DFT results

Ti<sub>9</sub>S<sub>2</sub> (I4<sub>1</sub>/amd) / r2SCAN / DOS at the Fermi level 0.78 per eV per atom
Ba<sub>2</sub>Pd<sub>3</sub>CuSb<sub>4</sub> (P-4m2) / r2SCAN / DOS at the Fermi level 0.49 per eV per atom